DFT results

Q: What does r2SCAN+SOC give for vanadium substituting for titanium in TiW7 (P4/mmm) (substitution level 1/4)?
A: The substitution energy is 0.02 eV.